1. Sn2MgSb2 [No. 166]: HSE06 lowest zone-center optical phonon frequency (negative if imaginary) 55.32 1/cm
2. Ir6WTi [No. 187]: SevenNet-0 (machine-learned potential) lowest zone-center optical phonon frequency (negative if imaginary) 59.24 1/cm
3. AgAsF4 [No. 31]: PBEsol lowest zone-center optical phonon frequency (negative if imaginary) -210.0 1/cm, average ε∞ 3.734, long-wavelength refractive index n∞ averaged over polarisation directions 1.932
4. Sn2Rh [No. 225]: HSE12s lowest zone-center optical phonon frequency (negative if imaginary) 145.2 1/cm